Simulation summary

H3F6N (space group R3, no. 146); the Bethe-Salpeter equation for an X-ray absorption spectrum (on r2SCAN's bands); N K-edge XANES first-peak cross section (BSE): 25.536 Mb